Calculated properties

Calculations on a Ga atom (bonded to 4 O; 3.96 Å from the defect) at an O vacancy holding one H (charge -1; as H on metal; the missing O was bonded to 1 In and 3 Zn; nearest metals Zn at 1.7 Å, Zn at 1.9 Å, Zn at 2.6 Å, In at 3.1 Å and Ga at 3.3 Å) in amorphous InGaZnO4 with r2SCAN (remark: such values missed their lab check; a learned potential made the glass; metals trap two of the electrons, and in HSE06 such forms are almost never as stable as charge +1) yield a NQCC C_Q for Ga-71 of -19.6 MHz and a η (EFG) of 0.87.